Computed values

Crystal, Symmetry, Method, Result
BaSr3Zr4O12, Pm, r2SCAN, Ba 5p electron count per atom (filled states) 5.9; VBM-referenced center of mass of the occupied Ba 5p partial DOS -10.14 eV; Zr 4d electron count per atom (filled states) 1.8; VBM-referenced center of mass of the occupied Zr 4d partial DOS -2.62 eV; O 2p electron count per atom (filled states) 5.1; VBM-referenced center of mass of the occupied O 2p partial DOS -1.56 eV
IrCoZrSc, F-43m, r2SCAN, heat of formation -0.7 eV/atom